crystal	symmetry	functional	remark	formation energy per atom [eV per atom]
Rh₃Zr₂Y	P4/mmm, No. 123	HSE06	doubtful: it includes the strain energy of another functional's geometry	-0.99